Computed values

- FeSi-type RuSi, -1% biaxial strain in the (111) plane: DFT-r2SCAN (remark: without LO-TO splitting) highest optical phonon frequency at Γ 458 1/cm
- trigonal Fe₂Co in P3̄m1, +3% biaxial strain in the (0001) plane, other dimensions held: DFT-PBEsol (remark: without LO-TO splitting) highest optical phonon frequency at Γ 278 1/cm
- orthorhombic Nb₈Sn in Fmmm: SevenNet-l3i5 (machine-learned potential) (remark: without LO-TO splitting) highest optical phonon frequency at Γ 193 1/cm
- trigonal As₅P₃ in P3m1, +3% uniaxial strain along [11-20]: r2SCAN+D3(BJ) (remark: without LO-TO splitting) highest optical phonon frequency at Γ 396 1/cm
- orthorhombic YAg in Cmcm: PET-OMAD-S (machine-learned potential) (remark: without LO-TO splitting) highest optical phonon frequency at Γ 153 1/cm
- trigonal ordered PbHg₂S₀.₅Te₂.₅ in P3m1: PET-OMAD-S (machine-learned potential) (remark: without LO-TO splitting) highest optical phonon frequency at Γ 182 1/cm
- monoclinic SbNS₂F₆ in C2/m, at 3 GPa: r2SCAN+D3(BJ) (remark: without LO-TO splitting) highest optical phonon frequency at Γ 1569 1/cm
- rock-salt TiC in Fm-3m, +1.5% uniaxial strain along [110]: PET-OMat-S (machine-learned potential) (remark: without LO-TO splitting) highest optical phonon frequency at Γ 472 1/cm
- WNb2 in P-1, on the lattice of WMo2: DFT-PBEsol (remark: without LO-TO splitting) highest optical phonon frequency at Γ 284 1/cm
- trigonal Zr₂TaSiC₄ in P3m1, +1.5% biaxial strain in the (11-20) plane: DFT-r2SCAN (remark: without LO-TO splitting) highest optical phonon frequency at Γ 726 1/cm
- orthorhombic Ga₆As₅Sb in Pmm2: DFT-r2SCAN (remark: without LO-TO splitting) highest optical phonon frequency at Γ 270 1/cm
- rhombohedral LaAuO₂ in R3̄m, +1.5% biaxial strain in the (0001) plane, other dimensions held: N12 (remark: without LO-TO splitting) highest optical phonon frequency at Γ 607 1/cm
- tetragonal Ag₂HgGeSe₄ in I4̄: DFT-r2SCAN (remark: without LO-TO splitting) highest optical phonon frequency at Γ 253 1/cm
- V3Se in Pm-3n, on the lattice of Nb3Se: DFT-r2SCAN (remark: without LO-TO splitting) highest optical phonon frequency at Γ 157 1/cm
- In2PbBr2I2 in C2/m: SevenNet-l3i5 (machine-learned potential) (remark: without LO-TO splitting) highest optical phonon frequency at Γ 102 1/cm
- monoclinic LaCuSnS₃ in P2₁/m, +1% biaxial strain in the (001) plane: DFT-PBEsol (remark: without LO-TO splitting) highest optical phonon frequency at Γ 284 1/cm
- tetragonal AuGaSe₂ in I4̄2d: DFT (LDA) (remark: without LO-TO splitting) highest optical phonon frequency at Γ 240 1/cm
- tetragonal Ta₃Cu₂ in I4/mmm, at 4 GPa: MACE-MPA-0 (machine-learned potential) (remark: without LO-TO splitting) highest optical phonon frequency at Γ 180 1/cm
- tetragonal Al₃BN₂P₂ in P4̄m2, +0.8% biaxial strain in the (001) plane: DFT-r2SCAN (remark: without LO-TO splitting) highest optical phonon frequency at Γ 721 1/cm
- orthorhombic ordered YSc₀.₅Ga₀.₅N₂ in Pmmm, on the lattice of Y2ScInN4: DFT-PBEsol (remark: without LO-TO splitting) highest optical phonon frequency at Γ 592 1/cm
- cubic ScTiRuFe in F4̄3m: MACE-MPA-0 (machine-learned potential) (remark: without LO-TO splitting) highest optical phonon frequency at Γ 254 1/cm
- Rb2TiCl4Br2 in I4/mmm, +2.4% biaxial strain in the (001) plane: DFT-PBEsol (remark: without LO-TO splitting) highest optical phonon frequency at Γ 326 1/cm
- Al5P4As in I-4m2: DFT-PBEsol (remark: without LO-TO splitting) highest optical phonon frequency at Γ 466 1/cm
- rhombohedral RuCuAl₄ in R3̄m: DFT-PBEsol (remark: without LO-TO splitting) highest optical phonon frequency at Γ 315 1/cm
- tetragonal MgHg₂BeTe₄ in P4̄m2: DFT-PBEsol (remark: without LO-TO splitting) highest optical phonon frequency at Γ 417 1/cm
- trigonal ordered Ba₀.₅Sr₀.₅CaOTe in P3m1: r2SCAN+D3(BJ) (remark: without LO-TO splitting) highest optical phonon frequency at Γ 557 1/cm
- Li2MgTiSe4 in P2/m, on the lattice of Li2MgZrSe4: DFT-r2SCAN (remark: without LO-TO splitting) highest optical phonon frequency at Γ 310 1/cm
- monoclinic RbAgO₂ in C2/c: DFT-r2SCAN (remark: without LO-TO splitting) highest optical phonon frequency at Γ 595 1/cm
- rhombohedral InFeB₂O₆ in R3̄, +2% uniaxial strain along [11-20]: DFT-r2SCAN (remark: not the ground state; without LO-TO splitting) highest optical phonon frequency at Γ 1223 1/cm
- CsMg2Cd2Bi3 in P4mm: DFT-r2SCAN (remark: without LO-TO splitting) highest optical phonon frequency at Γ 238 1/cm
- tetragonal PtNi₂Co₃ in P4/mmm: DFT-HSE06 (remark: doubtful: it relaxed to a cell whose proportions differ from the given one's by over 8%; without LO-TO splitting) highest optical phonon frequency at Γ 310 1/cm
- tetragonal BaNiZnAs₂ in I4̄m2: DFT-PBEsol (remark: without LO-TO splitting) highest optical phonon frequency at Γ 227 1/cm